Calculations on SrBiO2I [I4mm] with HSE06 with spin-orbit coupling yield a share of the conduction edge's spins on one axis in HSE06 of 50 %, a spin splitting at the conduction edge in HSE06 of 400 meV, a band gap with spin-orbit coupling in HSE06 of 2.43 eV, a spin splitting at the valence edge in HSE06 of 0.000 meV, a Rashba coefficient of the conduction edge in HSE06 of 1.80 eV Å and a Rashba coefficient of the valence edge in HSE06 of 0.00 eV Å.
With HSE06 hybrid DFT, we obtain for AgAuSe [Cmcm] a volume of 24.9 Å³ per atom.
Calculations on AlCa2Si3 [Fmmm] with r2SCAN meta-GGA yield a formation energy of -0.39 eV per atom.
With r2SCAN meta-GGA, we obtain for Li2ZnGeO4 [I-4m2] a formation energy of -1.91 eV per atom.
With the Bethe-Salpeter equation (on r²SCAN's bands, from HSE06's gap), we obtain for BaAsS3 [P2_1/c] (gap: HSE06) a photon energy of the first bright exciton (counted from HSE06's gap) of 2.64 eV.
With r2SCAN meta-GGA, we obtain for RaSrHf2O6 [Cmmm] (remark: without LO-TO splitting) a highest zone-center phonon frequency of 820 cm⁻¹.
With r²SCAN+rVV10, we obtain for Bi3IBr [C2/m] a volume of 37.0 Å³ per atom.
With r²SCAN+rVV10, we obtain for In2Ca3Sr2N3 [Cmmm] (remark: the magnetic order is undecided) a largest atomic moment of 0.22 μB, a magnetisation of 0.00 T, a size of the spin polarisation at Fermi level of 0.0 % and a lead of parallel spins over the best other order of -1 meV per magnetic atom.
Calculations on SnPbBaO3 [P2_1/m] with r2SCAN meta-GGA yield a density of 6.00 g/cm³, an energy above competing phases of 336 meV/atom and a cohesive energy of 4.49 eV/atom.
With HSE06 hybrid DFT, we obtain for rubidium aluminate [Fd-3m] a calculated band gap of 5.09 eV.
With HSE06 hybrid DFT, we obtain for PbGe3Se4 [Pm] a calculated least direct gap of 1.25 eV.
With r2SCAN meta-GGA, we obtain for Cu2MgY2 [Cmmm] a lowest plasma frequency of any direction of 2.37 eV, a highest plasma frequency of any direction of 4.83 eV, a root-mean-square Fermi velocity of 4.47 10⁵ m/s, a resistivity times mean free path of 13.9 10⁻¹⁶ Ω m², a resistivity times mean free path, along the best axis of 9.9 10⁻¹⁶ Ω m² and a resistivity times mean free path, along the worst axis of 34.4 10⁻¹⁶ Ω m².
Calculations on ordered Hf0.75Ti0.25O2 [I-42m] with r2SCAN meta-GGA yield a formation energy of -3.65 eV per atom.
Calculations on BeB2Te4 [I-4] with G0W0 with spin-orbit coupling yield a calculated band gap of 1.54 eV.
With r2SCAN meta-GGA, we obtain for D022 titanium trialuminide a formation energy of -0.44 eV per atom. Measurements on it find a formation enthalpy of -142.26 kJ/mol (298 K).
Calculations on GST225 [R-3m] (start: r²SCAN) with G₀W₀@r²SCAN yield a least direct gap by G0W0 from r2SCAN of 0.77 eV and an excess of the least direct gap over the band gap by G0W0 from r2SCAN of 0.05 eV. Measurements on Ge2Sb2Te5 (hexagonal, P-3m1) find an optical gap of 0.5 eV.
Calculations on Nb5N7 [C2/m] with r2SCAN meta-GGA yield a volume of 11.8 Å³ per atom.
Calculations on Ba2TeI2 [R-3m] with r2SCAN meta-GGA yield an electronic permittivity of 3.92.
Calculations on SrHfB2O6 [R-3] with r2SCAN meta-GGA yield a volume of 12.1 Å³ per atom.
Calculations on FeRbCs2F6 [Fm-3m] with a symmetry test for polarity (on r²SCAN+U's structure) yield an ideal switching field of 0.0 MV/cm.
With HSE06 hybrid DFT, we obtain for InZn2AgSe4 [I-4] a calculated least direct gap of 1.40 eV.
With r2SCAN meta-GGA, we obtain for WAl2N4 [Fd-3m] a net magnetic moment of 0.00 μB per atom.
Calculations on magnesium gallium selenide [R-3m] with r²SCAN+rVV10 yield a formation energy of -0.91 eV per atom.
With DFT (PBEsol), we obtain for MoTiB4 [Immm] a density of 6.13 g/cm³ and a states at Fermi level of 0.32 per eV per atom.
With r2SCAN meta-GGA, we obtain for BeIn2Se4 [I-42m] a static dielectric constant of 10.2.
With r²SCAN with independent particles and HSE06's gap, where absorption reaches 1 per μm, we obtain for silver aluminium oxide [I-42d] (gap: HSE06, wavelength: 532, thickness: 500) (remark: by direct transitions alone, 0.45 eV above the indirect gap) a photon energy at which absorption reaches 1 per μm of 2.77 eV.
With DD-r²SCANH with spin-orbit coupling, we obtain for TlBaScBr6 [P-1] an excess of the least direct gap over the band gap by DD-r2SCANH of 0.12 eV.
With r²SCAN+D4, we obtain for La2GeI2 [R-3m] (temperature: 300) a lattice thermal conductivity in r2SCAN with dispersion forces at 300 K in the best direction of 4.6 W/(m K), a lattice thermal conductivity in its worst direction at 300 K by the Boltzmann equation in r2SCAN of 0.57 W/(m K), a ratio of the lattice thermal conductivity in r2SCAN with dispersion forces at 300 K in the best direction to that in the worst of 8.1, a mean lattice thermal conductivity with one isotope of each element at 300 K by the Boltzmann equation in r2SCAN of 3.28 W/(m K), a mean width of the phonons, as a share of their frequency, in r2SCAN with dispersion forces at 300 K of 1.3 % and a share of the lattice thermal conductivity that is tunnelling between modes at 300 K by the Boltzmann equation in r2SCAN of 2 %.
With r2SCAN meta-GGA, we obtain for NbSrO3F [Cmc2_1] a formation energy of -3.38 eV per atom.
Calculations on RuLaGeO [P4/nmm] with r2SCAN meta-GGA yield a net magnetic moment of 0.00 μB per atom.
With r²SCAN+rVV10, we obtain for 2H-molybdenum(IV) telluride [P6_3/mmc] a hole mass in the heaviest direction of 1.88 mₑ, a holes' distance to the next band at their edge of 0.50 eV, an electrons' least distance to the next band, among the states near their edge of 0.42 eV, a holes' least distance to the next band, among the states near their edge of 0.04 eV and a complexity factor of the electrons of 6.1.
Calculations on HfCa2O4 [Pbam] with r2SCAN meta-GGA yield a formation energy of -3.53 eV per atom.